PBEsol+SOC run on AlCr2O6Sc in R3, No. 146 finished: magnetization M = 0.60 μB/atom
LDA+SOC run on Ag3GeS4 in Pmn21, No. 31 finished: theoretical VBM–CBM gap = 0.00 eV
DFT-r2SCAN run on Ni2Al3 in I4/mmm finished: formation enthalpy = -0.55 eV/atom; vs measured: Ni2Al3 (hexagonal, P-3m1): formation enthalpy = -282.4 kJ/mol, or -0.5854 eV/atom (298 K)
DFT-PBEsol run on PdNiAuIn in Pmmm finished: average volume per atom = 15.3 Å³/atom